PBEsol+D3(BJ) predicts that a sheet of AlSe (+1.5% uniaxial strain along a shortest lattice vector) has an electron affinity χ of 3.6 eV. GGA-PBE gives a 2D form of Hf₂S₂SeTe (remark: doubtful) an electron affinity χ of 5.1 eV.